Calculations on LiBeB₅As in Cmce with r²SCAN+rVV10 yield a formation energy of -0.22 eV per atom.
With r2SCAN, we obtain for Ti₃Co₄Be₇Si in Immm a formation energy of -0.37 eV per atom.
With vdW-DF3-opt2, we obtain for bismuth indate in P3̄ a formation energy of -1.51 eV per atom.
Calculations on TiPd4Zn3 in I4/mmm with r2SCAN yield a formation energy of -0.61 eV per atom.
With r2SCAN, we obtain for Sc₈RhTi₃₁N₄₀ in P4/m a formation energy of -1.91 eV per atom.
Calculations on ReO2(AsO4) in P-1 with r²SCAN+rVV10 yield a formation energy of -1.46 eV per atom.
With r2SCAN, we obtain for Ni₄O₃ in P2/m a formation energy of -0.84 eV per atom.
With r2SCAN, we obtain for ZrRhGe in F4̄3m a formation energy of -0.80 eV per atom.
With r2SCAN, we obtain for Ag₂CuAsS₄ in I4̄ a formation energy of -0.19 eV per atom.
Calculations on CuNb2O6 in P21/c with r²SCAN+U+rVV10 yield a formation energy of -2.47 eV per atom.
With r2SCAN, we obtain for Hf₂Zn₂N in P3̄m1 a formation energy of -0.84 eV per atom.
With r2SCAN, we obtain for Ni₆Cu₃Ga₂Si in I4/mmm a formation energy of -0.29 eV per atom.
Calculations on double perovskite Sr₂CdTeO₆ with r²SCAN+rVV10 yield a formation energy of -2.25 eV per atom.
With r²SCAN+rVV10, we obtain for La₁₆CoTe₁₅ in Im3̄m a formation energy of -1.72 eV per atom.
With r²SCAN+rVV10, we obtain for Ir8As8Te3Se5 in R3 a formation energy of -0.56 eV per atom.
With HSEsol, we obtain for Cs₁₂Ag₆Bi₅AuCl₃₆ in P1̄ a formation energy of -1.41 eV per atom.